Simulation summary

Ru [P6$_{3}$/mmc, No. 194], atomic O adsorbate on the (0001)-oriented surface, (01$\bar{1}$9) vicinal surface, no reconstruction, A/B step alternation, avg. terrace width 10.5 Å, B step (close-packed edge, triangular microfacet), 1 O per 8.1 Å of step length / GGA-PBEsol (remark: not checked against measurements) / step binding energy (most stable step site vs. most stable terrace site, positive if the step is favored): 0.09 eV / step energy change Δβ per unit length (O moved from terrace to step): -11 meV/Å / base-10 logarithm of the occupation of the most favourable step site relative to the most favourable terrace site (dilute Boltzmann approximation, 25 °C): 1.5 / base-10 logarithm of the occupation of the most favourable step site relative to the most favourable terrace site (dilute Boltzmann approximation, 200 °C): 0.9 / base-10 logarithm of the occupation of the most favourable step site relative to the most favourable terrace site (dilute Boltzmann approximation, 400 °C): 0.7
Cu [Fm$\bar{3}$m, No. 225], atomic F adsorbate on the (111)-oriented surface, close-packed, square-faceted A steps separated by 12.4 Å terraces on unreconstructed vicinal (557), one F for every 7.6 Å of step / GGA-PBEsol (remark: not checked against measurements) / step binding energy (most stable step site vs. most stable terrace site, positive if the step is favored): 0.39 eV / step energy change Δβ per unit length (F moved from terrace to step): -51 meV/Å / base-10 logarithm of the occupation of the most favourable step site relative to the most favourable terrace site (dilute Boltzmann approximation, 25 °C): 6.6 / base-10 logarithm of the occupation of the most favourable step site relative to the most favourable terrace site (dilute Boltzmann approximation, 200 °C): 4.1 / base-10 logarithm of the occupation of the most favourable step site relative to the most favourable terrace site (dilute Boltzmann approximation, 400 °C): 2.9
Mo [Im$\bar{3}$m, No. 229], atomic C adsorbate on the (110)-oriented surface, on unreconstructed stepped (5 4 $\bar{1}$) with 11.5 Å terraces and step edges parallel to [1$\bar{1}$1], one C every 8.1 Å along the step direction / GGA-PBEsol (remark: not checked against measurements; the binding is too near zero to tell its sign) / step binding energy (most stable step site vs. most stable terrace site, positive if the step is favored): -0.04 eV / step energy change Δβ per unit length (C moved from terrace to step): 5 meV/Å / base-10 logarithm of the occupation of the most favourable step site relative to the most favourable terrace site (dilute Boltzmann approximation, 25 °C): -0.7 / base-10 logarithm of the occupation of the most favourable step site relative to the most favourable terrace site (dilute Boltzmann approximation, 200 °C): -0.4 / base-10 logarithm of the occupation of the most favourable step site relative to the most favourable terrace site (dilute Boltzmann approximation, 400 °C): -0.3
Pd [Fm$\bar{3}$m, No. 225], cadmium as a solute on the (111) face, unreconstructed vicinal (332) surface, close-packed B-type steps (triangular microfacet), terrace width 12.7 Å, one Cd atom per 8.2 Å of step length / r2SCAN+rVV10 on rescaled PBEsol geometries (remark: not checked against measurements; run without spin, though the metal is nearly magnetic) / step binding energy (most stable step site vs. most stable terrace site, positive if the step is favored): 0.16 eV / step energy change Δβ per unit length (Cd moved from terrace to step): -19 meV/Å / base-10 logarithm of the occupation of the most favourable step site relative to the most favourable terrace site (dilute Boltzmann approximation, 25 °C): 2.7 / base-10 logarithm of the occupation of the most favourable step site relative to the most favourable terrace site (dilute Boltzmann approximation, 200 °C): 1.7 / base-10 logarithm of the occupation of the most favourable step site relative to the most favourable terrace site (dilute Boltzmann approximation, 400 °C): 1.2
Ag [Fm-3m], adsorbed atomic Cl on the (111) surface, unreconstructed, with the B step (close-packed, with a triangular microfacet), on the vicinal (332) surface with terraces 13.2 Å wide, one Cl per 8.6 Å of step / GGA-PBEsol (remark: not checked against measurements) / step binding energy (most stable step site vs. most stable terrace site, positive if the step is favored): 0.18 eV / step energy change Δβ per unit length (Cl moved from terrace to step): -21 meV/Å / base-10 logarithm of the occupation of the most favourable step site relative to the most favourable terrace site (dilute Boltzmann approximation, 25 °C): 3.0 / base-10 logarithm of the occupation of the most favourable step site relative to the most favourable terrace site (dilute Boltzmann approximation, 200 °C): 1.9 / base-10 logarithm of the occupation of the most favourable step site relative to the most favourable terrace site (dilute Boltzmann approximation, 400 °C): 1.3
Rh [Fm-3m], solute Ni on the (111) surface, unreconstructed, with the B step (close-packed, with a triangular microfacet), on the vicinal (332) surface with terraces 12.3 Å wide, one Ni per 8.0 Å of step / LDA on rescaled PBEsol geometries (remark: not checked against measurements) / step binding energy (most stable step site vs. most stable terrace site, positive if the step is favored): 0.18 eV / step energy change Δβ per unit length (Ni moved from terrace to step): -22 meV/Å / base-10 logarithm of the occupation of the most favourable step site relative to the most favourable terrace site (dilute Boltzmann approximation, 25 °C): 3.0 / base-10 logarithm of the occupation of the most favourable step site relative to the most favourable terrace site (dilute Boltzmann approximation, 200 °C): 1.9 / base-10 logarithm of the occupation of the most favourable step site relative to the most favourable terrace site (dilute Boltzmann approximation, 400 °C): 1.3